First-principles data

PET-MAD-S 1.6+D3(BJ) (machine-learned potential) predicts that a neutral tellurium antisite on the sulfur site in ordered MgS<sub>0.5</sub>Te<sub>0.5</sub> (space group I-42d) (32-atom cell, μ<sub>i</sub> = μ<sub>i</sub>(pure element)) has a defect formation energy of 1.5 eV. HSE06 hybrid DFT predicts that a neutral oxygen monovacancy in Fr<sub>4</sub>IrO<sub>4</sub> (space group C2/m) (36-atom cell, μ<sub>i</sub> = μ<sub>i</sub>(pure element)) (remark: not the ground state) has a defect formation energy of 3.3 eV.